Computed values

- CuBC4N4 (P-43m): r2SCAN shear modulus G 7 GPa, Young modulus 21 GPa
- ZrNiAl intermetallic (P-62m, no. 189): r2SCAN volume per atom 16 Å³/atom